{"compound": "Rb3Ca2UTe6", "space_group": "C2/m, no. 12", "method": "HSE06", "computed E_gap [eV]": 1.59}